First-principles data

Compound; Symmetry; Case; Method; Result
K3BN2; P42/mnm; -; r2SCAN+rVV10; calculated E_P at the smallest direct gap 0.00 eV
In2LiPS2; I-4m2; -; r2SCAN+rVV10; calculated E_P at the smallest direct gap 4.20 eV
TiCaGeO5; P21/c; -; DFT-r2SCAN; calculated E_P at the smallest direct gap 0.38 eV
Pb2BO3F; P1; gap: HSE06, wavelength: 589, thickness: 500; DFT-r2SCAN; calculated E_P at the smallest direct gap 0.27 eV
KReP2; P63/mmc; -; r2SCAN+rVV10; calculated E_P at the smallest direct gap 2.11 eV
Ge2ON2; Cmc21; -; DFT-r2SCAN; calculated E_P at the smallest direct gap 1.20 eV
ZnBa2O2Br2; C2/m; gap: HSE06, wavelength: 589, thickness: 500; r2SCAN+rVV10; calculated E_P at the smallest direct gap 2.39 eV
Rb2SBr6; Fm-3m; -; r2SCAN+rVV10; "calculated E_P at the smallest direct gap 2.04 eV; calculated optical absorption edge minus bandgap 0.39 eV"
K5CuAs2; P63/mmc; -; r2SCAN+rVV10; calculated E_P at the smallest direct gap 0.00 eV
Hg3As2O2F8; P-1; -; r2SCAN+rVV10; calculated E_P at the smallest direct gap 4.32 eV
MgCdSn2P4; I-4; -; r2SCAN+rVV10; "calculated E_P at the smallest direct gap 3.62 eV; calculated optical absorption edge minus bandgap 0.10 eV"
BaInGeH; P3m1; -; r2SCAN+rVV10; calculated E_P at the smallest direct gap 10.92 eV